Calculated properties

clean TiN(100), MoCl5 adsorbed on a full inhibitor layer of 3-hexyne (bound by hexyne → C6H9* + ½ H2; 2.8 per nm²), cell footprint 1.78 nm², gas pressure set to 10 Pa by transition-state theory on r2SCAN+rVV10 (remark: not checked against measurements; with estimated vibrations) -> log10 of the equilibrium fractional coverage by the intact molecule, ignoring reactions (400 °C) 0.0
atomic Co on the Co/Si-terminated CoSi2(110) surface, cell cross-section 1.21 nm^2 by rev-vdW-DF2 -> work function (0.8 per nm²) 5.11 eV, mean Bader charge per adsorbate (0.8 per nm²) -0.25 e, work function (2.5 per nm²) 4.99 eV, mean Bader charge per adsorbate (2.5 per nm²) -0.42 e, work function (4.9 per nm²) 5.02 eV, mean Bader charge per adsorbate (4.9 per nm²) -0.40 e
the first transition state in the aqueous cleavage of the Ge-O bond of Ge(OH)3-OGe(OH)3 (a cluster model of GeO2) by HBr, 3 further explicit waters, etchant at 1 mol/L, its parts already together, associative path; at this point: Ge-Br forms by B3LYP-D4/C-PCM -> Ge-O distance (bond to the leaving group) 1.806 Å, magnitude of the imaginary frequency 42 cm-1, Ge-Br distance (forming bond) 3.056 Å, angle between the forming bond and the bond to the leaving group 179 degrees
m-Hf0.5Zr0.5O2 (-111) slab in vacuum (P21/c, 5 cation layers), Hf/Zr alternating plane by plane, after adsorption of 6 H2O per side per 44 Å² cell by one-shot HSE06 on r2SCAN+rVV10 orbitals and geometries (remark: this method missed its lab check; some molecules are loosely bound and turn easily; sensitive to the arrangement of H; the k-mesh can miss a band edge) -> ionisation energy (from the bulk band edge, face with the higher vacuum level) 6.34 eV, ionisation energy (from the bulk band edge, face with the lower vacuum level) 6.30 eV
Zr(NMe2)4 adsorbed on Si(110), with one H on each top Si atom, molecular adsorbate, areal density 0.80 nm⁻² by RPBE-D3//r2SCAN+rVV10 (remark: not checked against measurements) -> adsorption energy (negative if bound) -0.60 eV
HfF4(100) slab with one more HfF4 unit, reaction Hf(hfac)3* + F* + Hhfac(g) → Hf(hfac)4* + HF(g) at the added Hf atom (originally bonded to 6 F), 1.52 nm^2 surface supercell by HSE06-D3(BJ)//r2SCAN+rVV10 (remark: not checked against measurements; a state may be metastable; crowded by its periodic images) -> reaction energy of the ligand's uptake 0.24 eV
adsorbate-free Cu(111), surface Cu atom (bonded to 9 Cu, and to Cl of the adsorbate; level with the adsorbate-free surface's top heavy atom; one of 4 alike) beside intact adsorbed MoCl5, surface concentration Γ = 1.14 nm⁻² by r2SCAN on r2SCAN+rVV10 geometries (remark: may include a change of magnetic state) -> Bader charge of Cu (with the core hole, counting its charge) 0.64 e
amorphous form of Ga2O3, O atom (bonded to 3 Ga; 3.80 Å from the defect) at an O vacancy holding one H (charge +1; as H on metal; the missing O was bonded to 3 Ga; nearest metals Ga at 1.7 Å, Ga at 2.5 Å, Ga at 2.6 Å, Ga at 3.6 Å and Ga at 3.6 Å) by r²SCAN (remark: such values missed their lab check; a learned potential made the glass; includes a lasting rearrangement of the glass) -> quadrupole coupling C_Q of ¹⁷O 4.18 MHz, field-gradient asymmetry η 0.83
an extra Mo atom in amorphous Ta2O5, charge +1, Fermi level at mid-gap, mean over cells' lowest sites by DD-PBE0 on r2SCAN geometries (remark: not checked against measurements; a learned potential made the glass) -> solution energy (against a free Mo atom) -4.27 eV
gas-phase dissociative ionization e⁻ + n-C4H10 → nPr + CH3⁺ + 2 e⁻, parent molecule: butane by PBE0-D3(BJ)//ωB97X-D3(BJ) -> thermochemical threshold energy at 0 K 13.65 eV
gas-phase reaction Sb(SiMe3)3 + H2O → Sb(SiMe3)2(OH) + SiHMe3 by PBE0-D3(BJ) -> magnitude of the transition state's imaginary frequency 1199 cm-1, O-H distance in the transition state (breaking bond) 1.164 Å, Sb-Si distance in the transition state (breaking bond) 3.279 Å, Si-H distance in the transition state (forming bond) 1.914 Å, Sb-O distance in the transition state (forming bond) 2.228 Å
SiO2 on the polar faces of 4H-SiC, interstitial C (charge +2; 2.3 Å into the 4H-SiC from the interface at the C face (000-1) of 4H-SiC; nearest its centre are C at 0.0 Å, C at 1.3 Å and C at 1.3 Å) in a stack by PBEsol on HSE06 geometries (remark: atoms' shifts narrowly missed their lab check; one small model of the interface) -> initial-state C 1s binding-energy shift caused by the defect (one atom 1.3 Å from the defect's centre, the lower in value of 2 sorts there) 0.87 eV, initial-state C 1s binding-energy shift caused by the defect (one atom 1.3 Å from the defect's centre, the higher in value of 2 sorts there) 2.75 eV, initial-state Si 2p binding-energy shift caused by the defect (one atom 2.2 Å from the defect's centre) 1.92 eV, initial-state Si 2p binding-energy shift caused by the defect (mean over 2 atoms 2.4 Å from the defect's centre) 1.42 eV, initial-state Si 2p binding-energy shift caused by the defect (one atom 2.6 Å from the defect's centre) 1.47 eV, initial-state C 1s binding-energy shift caused by the defect (one atom 2.7 Å from the defect's centre, the lower in value of 2 sorts there) 0.83 eV